DFT results

According to HSE06, Al substituting for Si in silicon dioxide (SiO2) [Cc] (site 4a at 0 0.13 0) (remark: further charges may be stable) has a transition level above valence band (0/-1) of 1.42 eV and a transition level below conduction band (0/-1) of 6.07 eV.
According to r2SCAN with HSE06 band edges, a S vacancy in NiCuSbS3 [P2_12_12_1] (site 4a at 0.21 0.13 0.91) (remark: further charges may be stable) has a transition level above valence band (+1/0) of 0.43 eV and a transition level below conduction band (+1/0) of 0.99 eV.
According to r2SCAN+rVV10 with HSE06 band edges, a Ba vacancy in BaLiAs [P-6m2] (remark: further charges may be stable) has a transition level above valence band (+2/-2) of 0.11 eV and a transition level below conduction band (+2/-2) of 1.11 eV.
According to r2SCAN+rVV10 with HSE06 band edges, Hf substituting for La in LaPS4 [I4_1/acd] (site 8a at 0 0.25 0.38) (remark: further charges may be stable) has a transition level above valence band (+1/-1) of 2.55 eV and a transition level below conduction band (+1/-1) of 0.99 eV.
According to r2SCAN with HSE06 band edges, a S antisite on the Ge site in Ag8GeS6 [Pna2_1] (remark: further charges may be stable) has a transition level above valence band (+2/+1) of 0.37 eV, a transition level below conduction band (+2/+1) of 1.17 eV, a transition level above valence band (+1/0) of 0.60 eV and a transition level below conduction band (+1/0) of 0.93 eV.
At the r2SCAN+rVV10 with HSE06 band edges level, K substituting for Rb in rock salt rubidium hydride [Fm-3m] (remark: further charges may be stable) shows a transition level above valence band (+2/0) of 1.10 eV and a transition level below conduction band (+2/0) of 2.80 eV.
According to r2SCAN with HSE06 band edges, Cl substituting for S in K2ZnSbS4H [P-1] (site 2i at 0.01 0.8 0.29) has a transition level above valence band (+1/0) of 1.93 eV, a transition level below conduction band (+1/0) of 1.76 eV, a transition level above valence band (0/-1) of 2.33 eV and a transition level below conduction band (0/-1) of 1.36 eV.
At the r2SCAN level, As substituting for Si complexed with S substituting for C in 4H-silicon carbide shows a transition level above valence band (+3/+2) of 0.92 eV and a transition level above valence band (+2/+1) of 1.07 eV.
At the r2SCAN+rVV10 with HSE06 band edges level, Li substituting for Mg in BiMgSr2Sb [Cmc2_1] shows a transition level above valence band (0/-1) of 0.03 eV and a transition level below conduction band (0/-1) of 1.15 eV.
According to r2SCAN+rVV10 with HSE06 band edges, Tb on Ag's site in AgAl3As2Te2 [P-4m2] (remark: further charges may be stable; 4f levels left out) has a transition level above valence band (+2/+1) of 0.93 eV and a transition level below conduction band (+2/+1) of 0.60 eV.
According to r2SCAN with HSE06 band edges, Li substituting for Sr in feldspar-type Ga2SrSi2O8 (remark: further charges may be stable) has a transition level above valence band (0/-1) of 1.83 eV and a transition level below conduction band (0/-1) of 4.03 eV.
At the r2SCAN+rVV10 with HSE06 band edges level, Co substituting for Te in PtTeSe4 [C2/m] shows a transition level above valence band (0/-1) of 0.01 eV and a transition level below conduction band (0/-1) of 0.42 eV.